First-principles data

formula  symmetry  system  method  remark  result
Si  -  gold–boron complex (AuSi–BSi), charge 0, spin 1, about C1 symmetry, nucleus: Si with 4 Si at 2.35 to 2.36 Å, 6.82 Å from the atom with the most spin  r2SCAN on HSE06 geometries  the ground state is unsure  net spin on the atom (in its Voronoi cell) 0.035 electrons
4H-SiC  -  vacancy–fluorine complex (V_{Si}–Fᵢ), 4H polytype, charge -1, spin 1, on the hexagonal site of Si, about Cs symmetry, nucleus: Si with 4 C at 1.82 to 1.90 Å, 1.82 Å from the atom with the most spin, mean of 4 alike  DD-PBE0 on HSE06 geometries  -  net spin on the atom (in its Voronoi cell) 0.007 electrons
monoclinic ZrO2  P21/c  Fe on Zr's site, charge 0, spin 2, about C1 symmetry, nucleus: Fe with 6 O at 1.82 to 2.31 Å, part of the defect and with the most spin  DD-PBE0 on HSE06 geometries  the ground state is unsure  net spin on the atom (in its Voronoi cell) 3.651 electrons
sinoite (Si₂N₂O)  -  antisite oxygen on the nitrogen sublattice (ON), charge -2, spin 1/2, about C1 symmetry, nucleus: Si with 2 O at 1.66 to 1.78 Å and 2 N at 1.80 to 1.82 Å, with the most spin  HSE06 hybrid DFT  this charge is never the stable one  net spin on the atom (in its Voronoi cell) 0.276 electrons; net s spin on the atom (in its PAW sphere) 0.058 electrons; net p spin on the atom (in its PAW sphere) 0.077 electrons; net d spin on the atom (in its PAW sphere) 0.022 electrons
A-type La₂O₃  -  oxygen interstitial (Oᵢ), charge +1, spin 1/2, about Ci symmetry, nucleus: La with 7 O at 2.28 to 2.73 Å, 2.55 Å from the atom with the most spin, mean of 2 alike  DD-PBE0 on HSE06 geometries  this charge is never the stable one  net spin on the atom (in its Voronoi cell) 0.009 electrons
monoclinic HfO₂  P2₁/c  vacancy–vacancy complex (VHf–VO), charge -1, spin 1/2, on the O site with 3 Hf at a mean 2.08 Å, about C1 symmetry, nucleus: Hf with 7 O at 2.01 to 2.26 Å, 2.12 Å from the atom with the most spin  r2SCAN on HSE06 geometries  this charge is never the stable one  net spin on the atom (in its Voronoi cell) -0.011 electrons
β-Si₃N₄  -  silicon-site yttrium (YSi), charge -2, spin 1/2, about Cs symmetry, nucleus: Si with 4 N at 1.65 to 1.81 Å, 2.9 Å from the atom with the most spin, mean of 2 alike  DD-PBE0 on HSE06 geometries  this charge is never the stable one  net spin on the atom (in its Voronoi cell) 0.161 electrons
alpha-quartz SiO₂  P3₂21  silicon-site chromium (CrSi), charge +1, spin 1/2, about C2 symmetry, nucleus: Cr with 4 O at 1.67 to 1.68 Å, part of the defect and with the most spin  PBEsol on HSE06 geometries  -  net spin on the atom (in its Voronoi cell) 0.861 electrons
cubic Y₂O₃  -  yttrium monovacancy (VY), charge +1, spin 1, on the Y site with 6 O at a mean 2.28 Å, about C1 symmetry, nucleus: Y with 6 O at 2.17 to 2.40 Å, 2.4 Å from the atom with the most spin  PBEsol on HSE06 geometries  the state is in doubt  net spin on the atom (in its Voronoi cell) -0.006 electrons
zinc-blende SiGe  F-43m  C on Si's site next to a vacancy of Si, an ordered alloy, charge +1, spin 1/2, about Cs symmetry, nucleus: Si with 4 Ge at 2.40 to 2.42 Å, 6.33 Å from the atom with the most spin  DD-PBE0 on HSE06 geometries  sensitive to the k-mesh  net spin on the atom (in its Voronoi cell) 0.031 electrons
Ga1 P1  -  vacancy–vacancy complex (VGa–VP), charge +1, spin 1/2, about Cs symmetry, nucleus: P with 4 Ga at 2.36 to 2.38 Å, 3.84 Å from the atom with the most spin  r2SCAN on HSE06 geometries  -  net spin on the atom (in its Voronoi cell) 0.041 electrons